First-principles data

InGaZnO$_{4}$ with an amorphous structure, O atom (bonded to 1 In, 1 Ga and 1 Zn; 3.12 Å from the defect) at interstitial H (charge -1; as a hydroxyl; nearest metals Zn at 2.4 Å, Zn at 2.5 Å, Ga at 2.5 Å, Ga at 2.5 Å and In at 2.8 Å)
functional: HSE06 on r2SCAN geometries
remark: such values missed their lab check; a learned potential made the glass; metals trap two of the electrons, and in HSE06 such forms are almost never as stable as charge +1
¹⁷O NMR quadrupolar coupling parameter C_Q: 5.52 MHz